DFT results

When a complex of scandium incorporated on the hafnium sublattice and nitrogen incorporated on the oxygen sublattice in monoclinic HfO2 (No. 14) (charge -1, spin 1/2, on the O site with 4 Hf at a mean 2.20 Å, about C1 symmetry, nucleus: Sc with 6 O at 2.02 to 2.24 Å and 1 N at 2.53 Å, part of the defect, 2.53 Å from the atom with the most spin) is calculated with r²SCAN on HSE06 geometries (remark: transition-metal guests' couplings missed their lab check; this charge is never the stable one), the isotropic ⁴⁵Sc hyperfine coupling a is 2.86 MHz and the axial ⁴⁵Sc hyperfine coupling b (A∥ = a + 2b) is 6.61 MHz.